DFT results

AlZnBO4 (I-4), pressurized to 8 GPa
functional: DFT (LDA)
calculated E_g: 4.65 eV

PdNa2S2 (Immm)
functional: DFT-HSE06
calculated E_g: 1.63 eV

KNa4CuO2Se (P4/mmm)
functional: PBEsol+U
calculated E_g: 1.67 eV

TiMg6O8 (Fm-3m), +1.5% [001] uniaxial strain, lateral dimensions fixed
functional: DSH
calculated E_g: 7.71 eV

Mg6Ni3RhCo2 (Immm)
functional: HSEsol
calculated E_g: 0.00 eV

OsO4 (I-42m), at 8 GPa
functional: HSE06+D3
calculated E_g: 4.08 eV

TaAl4 (I4/m)
functional: DFT-HSE06
calculated E_g: 0.00 eV

AgSrAsO4 (Cmcm)
functional: Hartree-Fock
calculated E_g: 11.95 eV

tetragonal rutile SnO2
functional: HSE12
calculated E_g: 3.38 eV
experiment: band gap = 3.5 eV (approximate)

CaKAs (P4/nmm)
functional: DFT-HSE06
calculated E_g: 2.07 eV

KAsF6 (R-3), on the lattice of KPF6
functional: DFT-PBEsol
calculated E_g: 5.41 eV

Ca3BaGe8 (R32), cell parameters taken from BaCa3Si8
functional: DFT-HSE06
calculated E_g: 0.00 eV

In4GaAs4Sb (I-4m2), -0.75% biaxial strain in the (001) plane
functional: DFT-PBEsol
calculated E_g: 0.00 eV

K2HSCl (P21/m), cell parameters taken from K2HSBr
functional: DFT-HSE06
calculated E_g: 4.49 eV

Na2Se (Fdd2)
functional: RS-DDH
calculated E_g: 3.27 eV

PbSi4C (Imm2), uniaxial strain ε = -3.6% along [010]
functional: DFT-HSE06
calculated E_g: 0.00 eV

AlIn3P2 (Ibam)
functional: DFT-HSE06
calculated E_g: 0.00 eV

HgTe (F-43m), at 2 GPa
functional: r2SCANh
calculated E_g: 0.20 eV
experiment: HgTe (F-43m) at ambient pressure: band gap = 0.0 eV (300 K)

HgMg4Se2Te3 (R3m)
functional: DFT-PBEsol
calculated E_g: 0.76 eV

CsLaS2 (R3m)
functional: RS-DDH
calculated E_g: 4.10 eV

HgCd2SSe2 (P3m1)
functional: HSE03
calculated E_g: 0.69 eV

AlB2N3 (I-4m2), at 12 GPa
functional: optPBE-vdW
calculated E_g: 3.41 eV

ZnHf3 (P4/mmm)
functional: DFT-HSE06
calculated E_g: 0.00 eV

CdMgSrN2 (I4mm)
functional: DFT-HSE06
calculated E_g: 0.73 eV